According to ωB97M-V/SMD//B3LYP-D4, the first transition state in the aqueous cleavage of the Ge-Ge bond of Ge(GeH3)(OH)2-GeH3 (a cluster model of germanium) by HF2⁻ (6 further explicit waters, etchant at 1 mol/L, associative path; at this point: Ge-F forms and 2 H transfers) has a Ge-Ge Wiberg bond order (bond to the leaving group) of 0.94, an IAO charge on the central Ge atom of 0.91 e, an IAO partial charge of the leaving germanium atom of 0.28 e and a Ge-F Wiberg bond order (forming bond) of 0.10.
At the LAK on r2SCAN geometries level, an O atom (bonded to 2 In and 1 Ga; to 3 In and 1 Ga without the defect; 3.18 Å from the defect) at interstitial H (charge -1; as a hydroxyl; nearest metals Ga at 2.3 Å, Ga at 2.5 Å, Ga at 2.5 Å, Ga at 2.6 Å and In at 3.0 Å) in amorphous indium-gallium oxide (1:2 In:Ga) (remark: such values missed their lab check; a learned potential made the glass; metals trap two of the electrons, and in HSE06 such forms are almost never as stable as charge +1; includes a lasting rearrangement of the glass) shows an oxygen-17 quadrupolar coupling C_Q of 3.56 MHz.
According to HSE06 + transition-state theory with a kT/h prefactor, near-interface Ge dangling bond (back bonds: 2 Ge, 1 O) in GeO2 on Ge(001) (0.9 Å into the Ge from interface 1, total charge -1, reaction: Ge-H → H in one of that atom's back bonds) (remark: one path at one site in one model; a carrier stays in the bands, so the reacting atoms have another charge; not checked against measurements) has a base-10 logarithm of the zero-point-corrected forward rate in s⁻¹ at 125 °C of -4.4, a base-10 logarithm of the zero-point-corrected forward rate in s⁻¹ at 400 °C of 2.9, a log10(k_rev/s⁻¹) with zero-point energy correction at 125 °C of 5.4 and a log10(k_rev/s⁻¹) with zero-point energy correction at 400 °C of 8.7.
At the DFT (r2SCAN) level, an O atom (bonded to 3 In; 2.88 Å from the defect) at an O vacancy holding two H (charge 0; as two H on metals; the missing O was bonded to 3 In; nearest metals In at 1.8 Å, In at 2.3 Å, In at 2.4 Å, In at 3.1 Å and In at 3.3 Å) in amorphous indium-zinc oxide (5:1 In:Zn) (remark: such values missed their lab check; a learned potential made the glass) shows an oxygen-17 quadrupolar coupling C_Q of 5.55 MHz and an electric field gradient asymmetry parameter of 0.12.
According to DFT (r2SCAN), the Si–Mg complex (Si_Hf–Mg_Hf) in ordered Hf0.5Zr0.5O2 in #7 (ferroelectric orthorhombic phase with alternating (001) planes of Hf and Zr, q = -2) has a Bader effective charge of an individual O atom at a distance of 1.0 Å from the defect center of -1.54 e, a Bader effective charge of an individual O atom at a distance of 1.6 Å from the defect center of -1.54 e, an average partial charge from Bader analysis of 2 oxygen atoms 2.2 Å away from the defect center of -1.52 e, a Bader effective charge of an individual O atom at a distance of 2.6 Å from the defect center of -1.36 e, a Bader effective charge of an individual O atom at a distance of 2.9 Å from the defect center of -1.28 e and a Bader effective charge of an individual Zr atom at a distance of 3.1 Å from the defect center of 2.64 e.
According to PBE0-D3(BJ)//ωB97X-D3(BJ) (ωB97X-V for some structures), a reaction intermediate of MoBr4 + Al(CH3)3 → Mo(CH3)Br3 + Al(CH3)2Br (ligand exchange, gas phase) (triplet spin state, new bonds formed and old bonds not yet broken) (remark: not checked against measurements) has an enthalpy relative to the separated reactants at 298 K of -76.7 kJ/mol.
At the r2SCAN+rVV10 level, the reaction Co(THF)* + 2 Cl* → CoCl2(THF)(g) at the added Co atom (originally bonded to 4 Cl) on CoCl2(10-14) with one added CoCl2 unit (1.49 nm² cell) (remark: not checked against measurements) shows a desorption energy (E_des) of the etch product of 1.76 eV.
At the DFT (PBEsol) level, the band of the bend of OH bonded to Si (mixed with the Si-O stretch of OH bonded to Si; motion of the slab's own bonds; the lower in wavenumber of 2 such; 4 modes per cell) at the reacting site before the step O-MoOCl3* + H2O → O-MoOCl2(OH)* + HCl (earlier: MoOCl4 binds at O-H and loses Cl as HCl) on low-cristobalite SiO2(101) (single-silanol coverage: 4.9 nm⁻²) (1.6 nm² supercell) (remark: such values missed their lab check in r2SCAN+rVV10) shows an intensity-weighted centroid of the harmonic frequencies of 876 1/cm.
According to rev-vdW-DF2//r2SCAN+rVV10, the ligand transfer F* + SiCl2(CH3)2 → Cl* + SiFCl(CH3)2, which hands Cl to a top Zn atom (originally bonded to 4 F and 1 O) on fluorinated wz-ZnO(10-10), 11.9 F nm⁻² (surface unit cell of 1.34 nm²) (remark: r2SCAN+rVV10 missed its lab check on barriers; a higher saddle may lie on the way; a more strongly bound state lies off this path; the surface is metastable, as it has a lower form) has a highest overall barrier between any state and a later state, with the desorption step counted of 0.55 eV.
According to binary-encounter-Bethe (BEB) theory on G0W0 levels//ωB97X-D3(BJ), gaseous [InBr3]2 (name: indium tribromide dimer) (remark: this method missed its lab check) has a maximum total EI cross section of 31.6 Å².
At the r2SCAN with HSE06 band edges level, the K interstitial (K_i) in ordered In0.25Al0.75P in #215 (chemically ordered alloy, growth conditions giving the lowest formation energy, Δμ(K) = -0.84 eV with respect to elemental K) (remark: a lower state may be missing; not checked against measurements) shows a ΔEf(q = +1) with the Fermi energy at the VBM of 2.66 eV and an energy of defect formation with the Fermi level at the gap centre of 3.86 eV.
According to DFT (r2SCAN), an O atom (neighbours Ga at 1.87 Å (which has 4 O), Zn at 1.96 Å (4 O), In at 2.12 Å (5 O), Zn at 2.20 Å (5 O); 2.83 Å from the defect) at an O vacancy holding one H (charge +1; as H on metal; the missing O was bonded to 2 In and 1 Ga; nearest metals In at 2.1 Å, In at 2.3 Å, Ga at 2.7 Å, Zn at 3.0 Å and Ga at 3.2 Å) in amorphous indium gallium zinc oxide with an atomic ratio of In:Ga:Zn = 2:1:3 (remark: not checked against measurements; a learned potential made the glass; includes a lasting rearrangement of the glass; without the cell's charged background, about 0.2 eV higher per unit of positive charge; with the core hole its sign may differ) has an initial-state O 1s core-level shift (CLS) from the mean O binding energy in the defect-free film of 0.04 eV and an initial-state oxygen 1s core-electron binding energy minus that of the same atom without the defect of 0.39 eV.
At the hybrid DFT (HSE06) level, an H-occupied O vacancy in amorphous In-Zn oxide with In:Zn = 1:5 (site-averaged (3 sites) with 1 In + 3 Zn in the surrounding shell) (remark: a learned potential made the glass; not checked against measurements; in r2SCAN it would probably ionise first at some sites) shows an easiest single-hop barrier for conversion of metal-bound hydrogen to hydroxyl, charge state +1 of 1.32 eV.
At the RPBE//r2SCAN+rVV10 level, the etch step (*Si)2(*SiH)SiH + F2(g) → (*Si)(*SiH)SiHF + *SiF (F2 breaking the Si-Si back bond; doped with As; As in place of a subsurface Si, two bonds from the site) on Si(100)(2×1) with two H atoms per dimer (one on each Si) (1.18 nm² supercell) (remark: not checked against measurements; a state is metallic, and so sensitive to the k-mesh; for very heavy doping, and the dopant's effect is uncertain by about 0.1 eV) shows a reaction energy ΔEr (product relative to isolated reactants) of -5.91 eV.
According to r2SCAN on HSE06 geometries, the Ga–Cd complex (Ga_i–Cd_Ga) in GaN (charge +1, spin 1/2, about Cs symmetry, nucleus: N with 4 Ga at 1.94 to 1.97 Å, 2.79 Å from the atom with the most spin) (remark: this charge is never the stable one) has a ¹⁴N quadrupole coupling constant e²qQ/h of 0.63 MHz and a spin density integrated over the atom's Voronoi cell of 0.065 electrons.
At the PBEsol on HSE06 geometries level, interstitial H (charge +1; 4.0 Å into the amorphous InGaZnO4 from the interface; nearest its centre are H at 0.0 Å, O at 1.0 Å and O at 1.5 Å) in a stack of all-amorphous HfO2-on-InGaZnO4 stack (remark: atoms' shifts narrowly missed their lab check; one small model of the interface) shows a defect-induced O 1s core-level binding-energy shift without final-state effects, for an individual atom 1.0 Å from the defect centre of 1.28 eV, a defect-induced O 1s core-level binding-energy shift without final-state effects, for an individual atom 1.5 Å from the defect centre of 0.53 eV, a defect-induced Ga 2p core-level binding-energy shift without final-state effects, for an individual atom 2.4 Å from the defect centre of 0.36 eV, a mean initial-state Ga 2p core-electron binding energy shift (ΔCEBE) induced by the defect on 2 atoms lying 2.5 Å from its centre of 0.28 eV, a defect-induced O 1s core-level binding-energy shift without final-state effects, for an individual atom 2.5 Å from the defect centre of 0.16 eV and a defect-induced In 3d core-level binding-energy shift without final-state effects, for an individual atom 2.6 Å from the defect centre of 0.33 eV.
At the r2SCAN+rVV10 level, a vacuum-separated ZrO2 (001) slab containing 6 cation planes and constructed from the antipolar orthorhombic structure (space group Pbca) (indices for (a, b, c) = (10.1, 5.3, 5.1) Å, 2 HF(ads) per 53 Å² on each side) (remark: not checked against measurements; sensitive to the arrangement of H; the k-mesh can miss a band edge) shows an E_vac − E_CBM(bulk) averaged over both faces of 2.97 eV.
At the r2SCAN+rVV10 level, Al_3 supported on β-Si3N4 (10-10) with 4.5 NH2 per nm² and 4.5 NH per nm² (non-reacted adsorption configuration) (remark: this method missed its lab check; an atom lies within the surface; the flat form isn't level) shows a flat-lying to heaped or upright conversion energy of 0.17 eV.
At the PBE0-D3(BJ) on r2SCAN+rVV10 geometries level, the reaction Si-N + H2 → Si-H + H-N of one molecule with one Si-N bond in glassy Si4O5N2 (single representative site, d(Si–N) = 1.71 Å, attacked Si coordination: 1 O + 3 N, leaving N coordination: 3 Si, ∠Si–N–Si = 113° and 119° to the breaking bond) (remark: the same calculation in r2SCAN+rVV10 missed its lab check on reaction energies; a learned potential made the glass; the attacked bond doesn't fully break) shows an E(product) − E(empty glass) − E(free molecule) of 1.79 eV.
At the hybrid DFT (HSE06) level, V_Si near the SiO2/4H-SiC(11-20) interface (2.3 Å into the 4H-SiC from interface 1, at a site bonded to 4 C, Fermi level at the VBM of 4H-SiC, against Si) (remark: one site in one model; the defect moves or rebonds away from this site; not checked against measurements) shows a formation energy (q = -1) of 9.13 eV.
At the r2SCAN on r2SCAN+rVV10 geometries level, a surface Si atom (bonded to 4 Ni, and to Cl and Nb of the adsorbate; 0.1 Å above the adsorbate-free surface's top heavy atom; one of 2 alike) beside reacted NbCl5 (split into Cl3Nb (on Ni and Si), Cl (on Si) and Cl (on Ni and Si)) on clean (010) face of orthorhombic NiSi (Pnma, shortest axis b) (coverage 0.89 × 10¹⁴ cm⁻²) (remark: the thin slab distorts; the surface is metastable, as it has a lower form; other products may be lower) shows a net Bader charge of the silicon atom in the ground state of 0.80 e and a Bader atomic charge q(Si) in the core-hole final state, hole charge counted of 0.11 e.
At the r2SCAN on r2SCAN+rVV10 geometries level, the reaction Al-O + H2 → Al-H + H-O of one molecule with one Al-O bond in glassy Zr2Al2O7 (single site picked for low TS energy, d(Al–O) = 1.81 Å, attacked Al coordination 5 O, leaving O coordination 1 Al + 2 Zr, angles to the bond at that O = 101°, 125°) (remark: the same calculation in r2SCAN+rVV10 missed its lab check on reaction energies; a learned potential made the glass; other bonds change too; the search is unsure in glasses with a metal; the attacked bond doesn't fully break) shows an E(product) − E(empty glass) − E(free molecule) of 1.11 eV.
At the r2SCAN with half a core hole level, an O atom (neighbours In at 2.05 Å (which has 5 O), In at 2.07 Å (6 O), In at 2.12 Å (5 O)) in amorphous indium gallium zinc oxide with an atomic ratio of In:Ga:Zn = 10:1:1 (quenched, defect-free, sample ID 5, 1 eV broadening applied, energy calibrant: measured ZnO peak) (remark: such values missed their lab check; a learned potential made the glass) shows an O K-edge absorption threshold (taken at a cross-section of 0.25 Mb) of 531.56 eV, an intensity-weighted mean energy of the O K-edge absorption (528–548 eV) of 538.38 eV, an O K-edge XAS peak position (1st of 2 peaks) of 534.6 eV and an O K-edge absorption peak energy (2nd of 2 peaks) of 539.8 eV.
At the r2SCAN+rVV10//rev-vdW-DF2 level, the reaction Ni(CH2CHCH2)(Cp)* → Ni(CH2CHCH)(Cp)* + H* on Al/Ni-terminated NiAl(110) precovered with 3.0 (Cp) per nm² (1.64 nm² cell) (remark: the same calculation in rev-vdW-DF2 missed its lab check on clean surfaces' barriers; the barrier may be too high, as the path starts above the reactants' lowest state) shows a transition-state energy relative to the adsorbed reactant of 1.68 eV and an energy of the activated complex relative to the reactant in the gas phase of 1.07 eV.